Simulation summary

an interstitial N2 molecule in amorphous In-Ga-Zn oxide (In:Ga:Zn = 1:3:2), mean over sites beside voids
functional: r2SCAN + transition-state theory
remark: a learned potential made the glass; not checked against measurements; a lower hop is often missed; one hop doesn't show how mobile it is
log10 k for the minimum-barrier hop of N₂ to a new site (k in s⁻¹), q = 0, at 100 °C: -12.9
log10 k for the minimum-barrier hop of N₂ to a new site (k in s⁻¹), q = 0, at 250 °C: -5.6
log10 k for the minimum-barrier hop of N₂ to a new site (k in s⁻¹), q = 0, at 400 °C: -1.5

interstitial Cl in amorphous InGaZnO₄ (cooling rate of 270 × 10¹² K/s), averaged across sites
functional: DD-PBE0 + transition-state theory with r2SCAN prefactors
remark: a learned potential made the glass; not checked against measurements; a lower hop is often missed; one hop doesn't show how mobile it is
log10 of the Cl jump frequency per second via the lowest-barrier path, q = -1, at 100 °C: -0.6
log10 of the Cl jump frequency per second via the lowest-barrier path, q = -1, at 250 °C: 3.1
log10 of the Cl jump frequency per second via the lowest-barrier path, q = -1, at 400 °C: 5.2